Computed values

| Crystal | Space group | Case | Theory | Remark | Substitution energy E_sub [eV] |
|---|---|---|---|---|---|
| AlY3C3 | Pmma | substitutional Cd on the Al site (Cd_Al), 1 in 4 | DFT (PBEsol) | - | 0.6 |
| RuLaBa2O6 | R-3 | substitutional Pb on the Ru site (Pb_Ru), 1 in 4 | MACE-MPA-0 (machine-learned potential) | not the ground state | 0.8 |
| In6ZnY | P4/mmm | substitutional Al on the In site (Al_In) (site 1 of 2), 1 in 24 | PET-OMat-S (machine-learned potential) | doubtful: it relaxed to a cell whose proportions differ from the given one's by over 8% | 0.3 |
| Ga6Ag | P4/mmm | substitutional Sn on the Ga site (Sn_Ga) (12-fold site), 1 in 24 | hybrid DFT (HSE06) | - | 0.3 |
| CoTa2 | I4/mcm | substitutional Ge on the Ta site (Ge_Ta), 1 in 16 | PET-OMat-S (machine-learned potential) | - | 0.7 |
| AgPd3La2P4 | C222 | substitutional Pt on the Pd site (Pt_Pd) (4-fold site), 1 in 9 | hybrid DFT (HSE06) | - | 0.1 |
| TiGe3O8 | Pmmm | substitutional Sb on the Ge site (Sb_Ge) (site 2 of 3), 1 in 9 | optPBE-vdW | doubtful: it includes the strain energy of another functional's geometry | 1.7 |
| WTiP2 | P-3m1 | substitutional Zr on the W site (Zr_W), 1 in 9 | DFT (r2SCAN) | - | -1.6 |
| orthorhombic AgCNS | Pnnm | substitutional Se on the Ag site (Se_Ag), 1 in 8 | DFT (PBEsol) | - | 1.7 |
| BaSi2 | P6/mmm | substitutional Cs on the Ba site (Cs_Ba), 1 in 12 | SevenNet-0 (machine-learned potential) | - | 1.6 |
| Nb4Ti4Si5Ge3 | Pm | substitutional Pb on the Si site (Pb_Si) (site 3 of 5), 1 in 10 | r2SCAN+SOC | doubtful: it includes the strain energy of another functional's geometry | 2.2 |
| Pt6Ba2GeAs | R-3m | substitutional P on the As site (P_As), 1 in 4 | hybrid DFT (HSE06) | - | -0.7 |
| ScTiNi | Pnma | Zr substituting for Sc, 1 in 8 | DFT (PBEsol) | - | 0.1 |
| alpha-cristobalite GeO2 | - | substitutional W on the Ge site (W_Ge), 1 in 8 | TPSS | doubtful: it includes the strain energy of another functional's geometry | 1.7 |
| Al5W | P6322 | substitutional Cr on the W site (Cr_W), 1 in 6 | DFT (PBEsol) | - | 0.4 |
| Ga2Mo2C | P63/mmc | substitutional Ni on the Ga site (Ni_Ga), 1 in 16 | DFT (r2SCAN) | - | 1.6 |